Calculated properties

## TiTaCo6 (space group P4/mmm)
EAM (force field) results
elastic tensor component C<sub>44</sub>: 99.13 GPa

## ordered AlAs<sub>0.5</sub>Sb<sub>0.5</sub> (space group R3m)
PBE results
volume: 26.8 Å^3/atom

## TaHfC<sub>2</sub> (space group P4/mmm)
r2SCAN results
volume: 11.7 Å^3/atom

## SnSi<sub>2</sub>O<sub>6</sub> (space group C2), -1.2% (010) biaxial strain
rigid-ion Morse (force field) results
remark: doubtful: it relaxed to a cell whose proportions differ from the given one's by over 8%
E(ε) − E(0): 0.956 meV per atom
direction-averaged in-plane stress σ<sub>ip</sub> (positive for tension): -0.871 GPa